When GaB3Sb2As2 in Cm (+1% uniaxial strain along [010]) is calculated with r²SCAN, the atomic volume is 18.2 Å^3/atom.